Within r2SCAN, AlInGaBSbAs$_3$ (space group No. 6) is found to have a calculated VBM–CBM gap of 0.43 eV.